Crystal & System & Theory & Remark & Result \\
\hline
fluorinated monoclinic ZrO2(-111), with 18.0 F per nm² & ligand transfer F* + AlCl2(CH3) → Cl* + AlFCl(CH3), which hands Cl to a top Zr atom (originally bonded to 5 F and 3 O), 1.33 nm² cell & ωB97M-V//r²SCAN+rVV10 & not checked against measurements; the starting site has a lower form; the surface is metastable, as it has a lower form & energy of the lowest-energy bound state located relative to the separated reactants -1.78 eV; reaction energy from the deepest bound state found to the separated products 1.94 eV \\
F-terminated m-HfO2(-111) (18.3 F nm⁻²) & ligand transfer F* + TiCl4 → Cl* + TiFCl3, which hands Cl to a top Hf atom (originally bonded to 5 F and 3 O), surface area of 1.31 nm² per cell & RPBE//r²SCAN+rVV10 & not checked against measurements; the starting site has a lower form; the surface is metastable, as it has a lower form & energy of the lowest-energy bound state located relative to the separated reactants 0.69 eV \\
hexacoordinate site on the (100) face of ScF3 & ligand transfer F* + Hacac → acac* + HF, which hands acac to a top Sc atom (originally bonded to 6 F), surface area of 1.62 nm² per cell & RPBE//r²SCAN+rVV10 & not checked against measurements & energy of the lowest-energy bound state located relative to the separated reactants -0.87 eV; reaction energy from the deepest bound state found to the separated products 0.72 eV \\
amorphous AlF3 & ligand transfer F* + Sn(acac)2 → acac* + SnF(acac), which hands acac to a top Al atom (originally bonded to 5 F), surface area of 1.39 nm² per cell & HSE06-D3(BJ)//r²SCAN+rVV10 & not checked against measurements; one site of one small amorphous model & energy of the lowest-energy bound state located relative to the separated reactants -3.10 eV; reaction energy from the deepest bound state found to the separated products 2.38 eV \\
InF3(01-12) facet & ligand transfer F* + SiHCl(CH3)2 → Cl* + SiHF(CH3)2, which hands Cl to a top In atom (originally bonded to 6 F), surface area of 1.17 nm² per cell & ωB97M-V//r²SCAN+rVV10 & not checked against measurements & energy of the lowest-energy bound state located relative to the separated reactants -1.28 eV; reaction energy from the deepest bound state found to the separated products 0.57 eV \\